r2SCAN+rVV10 gives Cr on Al's site in Al2SbAs [P-4m2] (an ordered alloy) a Bader charge of the Cr atom (defect charge +1) of 0.91 e, a Bader charge of the Cr atom (defect charge 0) of 0.91 e and a Bader charge of the Cr atom (defect charge -1) of 0.81 e.